Calculated properties

Formula & Symmetry & Theory & Remark & Electron effective mass [m_0] \\
\hline
tetragonal AsGaO4 & I-4 & DFT (LDA) & - & 0.49 \\
monoclinic Ge3STe2 & Cm & DFT-PBEsol & - & 0.18 \\
rhombohedral MoO6Y3 & R-3 & DFT-HSE06 & - & 0.62 \\
K2GeCl6 & I4/m & N12 & - & 0.60 \\
rhombohedral BGa5InP7 & R3m & DFT-HSE06 & - & 0.24 \\
orthorhombic NaO2Rb & Imm2 & MS-PBEl & - & 0.76 \\
tetragonal AuGaS4Sn & I-4 & DFT-PBEsol & - & 0.14 \\
tetragonal K2LiNaTe2 & P-4m2 & mTASK & doubtful & 0.69 \\